Simulation summary

DFT-r2SCAN predicts that a molybdenum-on-tantalum substitution paired with a tantalum monovacancy in WC-type tantalum mononitride (in the lowest form on its migration path) (remark: a rival form or path lies close; not checked against measurements) has a lowest principal value of the elastic dipole (positive if it expands the crystal) of -24.0 eV, a middle principal value of the elastic dipole (positive if it expands the crystal) of -7.2 eV and a highest principal value of the elastic dipole (positive if it expands the crystal) of -6.4 eV.

DFT-HSE06 gives gallium at a substitutional site paired with the vacancy in silicon (Si) (in its lowest form at each charge) (remark: the spin is unsure) a lowest principal value of the elastic dipole (positive if it expands the crystal) (charge -1, Fermi level at the valence band top) of -9.6 eV, a middle principal value of the elastic dipole (positive if it expands the crystal) (charge -1, Fermi level at the valence band top) of -2.7 eV and a highest principal value of the elastic dipole (positive if it expands the crystal) (charge -1, Fermi level at the valence band top) of -2.7 eV.

DFT-HSE06 predicts that an aluminum-on-silicon substitution paired with a beryllium-on-silicon substitution in 4H-silicon carbide (in its lowest form at each charge) (remark: the pair may not be bound; not checked against measurements) has a lowest principal value of the elastic dipole (positive if it expands the crystal) (charge -2, Fermi level at the valence band top) of 1.6 eV, a middle principal value of the elastic dipole (positive if it expands the crystal) (charge -2, Fermi level at the valence band top) of 4.0 eV and a highest principal value of the elastic dipole (positive if it expands the crystal) (charge -2, Fermi level at the valence band top) of 10.3 eV.

DFT-r2SCAN predicts that an yttrium-on-aluminum substitution paired with a zirconium-on-aluminum substitution in α-aluminum oxide (R-3c) (in its lowest form at each charge) (remark: the supercell may bias an open shell's anisotropy; not checked against measurements) has a lowest principal value of the elastic dipole (positive if it expands the crystal) (charge 0) of 29.8 eV, a middle principal value of the elastic dipole (positive if it expands the crystal) (charge 0) of 47.8 eV and a highest principal value of the elastic dipole (positive if it expands the crystal) (charge 0) of 47.8 eV.

DFT-r2SCAN predicts that Ti on Y's site in cubic Y2O3 (Ia-3) (in its lowest form at each charge) (remark: not checked against measurements) has a lowest principal value of the elastic dipole (positive if it expands the crystal) (charge +1, Fermi level at the valence band top) of -15.2 eV, a middle principal value of the elastic dipole (positive if it expands the crystal) (charge +1, Fermi level at the valence band top) of -15.2 eV and a highest principal value of the elastic dipole (positive if it expands the crystal) (charge +1, Fermi level at the valence band top) of -11.6 eV.

DFT-r2SCAN gives a hafnium-on-gallium substitution paired with an oxygen interstitial in beta-gallium(III) oxide (C2/m) (in its lowest form at each charge) (remark: not checked against measurements) a lowest principal value of the elastic dipole (positive if it expands the crystal) (charge -1, Fermi level at the valence band top) of 16.9 eV, a middle principal value of the elastic dipole (positive if it expands the crystal) (charge -1, Fermi level at the valence band top) of 22.9 eV and a highest principal value of the elastic dipole (positive if it expands the crystal) (charge -1, Fermi level at the valence band top) of 23.7 eV.

DFT-HSE06 predicts that a fluorine-on-oxygen substitution paired with a lanthanum-on-hafnium substitution in hafnia (HfO<sub>2</sub>) (Pca2<sub>1</sub>) (in its lowest form at each charge) (remark: not checked against measurements) has a lowest principal value of the elastic dipole (positive if it expands the crystal) (charge 0) of 15.8 eV, a middle principal value of the elastic dipole (positive if it expands the crystal) (charge 0) of 17.0 eV and a highest principal value of the elastic dipole (positive if it expands the crystal) (charge 0) of 24.6 eV.

DD-r²SCAN predicts that a lanthanum-on-zirconium substitution paired with a tungsten-on-hafnium substitution in ordered Hf<sub>0.5</sub>Zr<sub>0.5</sub>O<sub>2</sub> (Pc) (an ordered alloy, in its lowest form at each charge) (remark: the supercell may bias an open shell's anisotropy; not checked against measurements) has a lowest principal value of the elastic dipole (positive if it expands the crystal) (charge 0) of 9.6 eV, a middle principal value of the elastic dipole (positive if it expands the crystal) (charge 0) of 12.1 eV and a highest principal value of the elastic dipole (positive if it expands the crystal) (charge 0) of 18.2 eV.